Computed values

Formula, Symmetry, Method, Remark, Result, measured
KCaF3, Pnma, HSE06, -, theoretical minimum direct band gap 8.99 eV; theoretical energy gap including spin-orbit interaction 8.96 eV, band gap 10.86 eV
HoGdO2Se, "P3m1, #156", r²SCAN, 4f levels left out, theoretical minimum direct band gap 2.62 eV, -
Cm2GeCl2, "P-3m1, #164", HSE06, -, theoretical minimum direct band gap 0.54 eV; theoretical energy gap including spin-orbit interaction 0.47 eV, -
IrAgO4, "P-1, #2", HSE06, -, theoretical minimum direct band gap 0.50 eV, -
K3PtO2, Pnnm, HSE06, -, theoretical minimum direct band gap 1.76 eV, -
LiNd2HO3, Immm, HSE06, 4f levels left out, theoretical minimum direct band gap 4.15 eV, -
CH2N4, "P1, #1", HSE06, -, theoretical minimum direct band gap 6.98 eV; theoretical energy gap including spin-orbit interaction 6.53 eV, -
C13H13BrCuN2O2, "P-1, #2", HSE06, -, theoretical minimum direct band gap 2.38 eV, -
TlScGeCl6, P312, r2SCAN+rVV10, -, theoretical minimum direct band gap 3.31 eV; theoretical energy gap including spin-orbit interaction 3.13 eV, -
Al2MgGeN4, "I-42m, #121", HSE06, -, theoretical minimum direct band gap 4.71 eV; theoretical energy gap including spin-orbit interaction 4.70 eV, -
RuAgRbF6, "P312, #149", HSE06, -, theoretical minimum direct band gap 2.39 eV, -
AgCsP2O6, "P21/c, #14", HSE06, -, theoretical minimum direct band gap 4.77 eV; theoretical energy gap including spin-orbit interaction 4.72 eV, -
Cu5Mn2P4O18H2, "P-1, #2", r2SCAN+U, -, theoretical minimum direct band gap 1.39 eV, -
Y3PS6, "Cmc21, #36", HSE06, -, theoretical minimum direct band gap 2.62 eV; theoretical energy gap including spin-orbit interaction 2.43 eV, -
Rb2CeCuF8, P-1, r²SCAN, -, theoretical minimum direct band gap 1.08 eV, -
LiCrVP2O10H2, "P1, #1", HSE06, -, theoretical minimum direct band gap 2.58 eV, -
FeNaKO3, "C2/c, #15", HSE06, -, theoretical minimum direct band gap 2.48 eV, -
C24H34Cl2N4NiO4P2S4, "P-1, #2", HSE06, -, theoretical minimum direct band gap 3.87 eV; theoretical energy gap including spin-orbit interaction 3.81 eV, -
Mn(SO4)(OH)·2H2O, "P21/c, #14", HSE06, -, theoretical minimum direct band gap 2.66 eV, -
URbCs2S4, "P2/m, #10", HSE06, -, theoretical minimum direct band gap 2.22 eV, -
KGdTe2O8, Cmcm, r²SCAN, -, theoretical minimum direct band gap 2.70 eV; theoretical energy gap including spin-orbit interaction 2.34 eV, -
2H-lead iodide, -, HSE06, -, theoretical minimum direct band gap 2.93 eV; theoretical energy gap including spin-orbit interaction 2.04 eV; theoretical spin-orbit-corrected direct band-gap energy 2.04 eV, "band gap 2.4 eV (approximate), band gap 2.32 eV (hexagonal, 298 K)"
Ca7Cu17O24, Pm, HSE06, -, theoretical minimum direct band gap 3.09 eV, -
LaSb5O12, R-3m, HSE06, -, theoretical minimum direct band gap 4.95 eV; theoretical energy gap including spin-orbit interaction 4.69 eV; theoretical spin-orbit-corrected direct band-gap energy 4.94 eV, -
C6H22N2O6P2, P21/c, HSE06, -, theoretical minimum direct band gap 8.27 eV; theoretical energy gap including spin-orbit interaction 8.24 eV, -
Sr7SnB6O18, "R-3, #148", GW (G₀W₀@r2SCAN), -, theoretical minimum direct band gap 6.96 eV; QP renormalization factor Z_VBM 0.79; quasiparticle weight at the conduction band minimum 0.85; theoretical energy gap including spin-orbit interaction 6.90 eV; theoretical spin-orbit-corrected direct band-gap energy 6.97 eV, -
BaLiBS3, "P21/c, #14", HSE06, -, theoretical minimum direct band gap 3.09 eV; theoretical energy gap including spin-orbit interaction 3.09 eV, -
SnAg2CaSe4, "I222, #23", HSE06, -, theoretical minimum direct band gap 1.24 eV; theoretical energy gap including spin-orbit interaction 0.77 eV; theoretical spin-orbit-corrected direct band-gap energy 1.24 eV, -
Rh3RbS5, "C2/m, #12", HSE06, -, theoretical minimum direct band gap 1.55 eV; theoretical energy gap including spin-orbit interaction 1.16 eV, -
SnYF7, "P21/c, #14", HSE06, -, theoretical minimum direct band gap 7.67 eV; theoretical energy gap including spin-orbit interaction 7.67 eV; theoretical spin-orbit-corrected direct band-gap energy 7.67 eV, -
Be2GeSiAs4, "I-4, #82", GW (G₀W₀@r2SCAN), -, theoretical minimum direct band gap 1.97 eV; QP renormalization factor Z_VBM 0.79; quasiparticle weight at the conduction band minimum 0.79; theoretical energy gap including spin-orbit interaction 1.45 eV; theoretical spin-orbit-corrected direct band-gap energy 1.87 eV, -
Pu3Ba2O8, "C2/m, #12", HSE06, -, theoretical minimum direct band gap 2.62 eV, -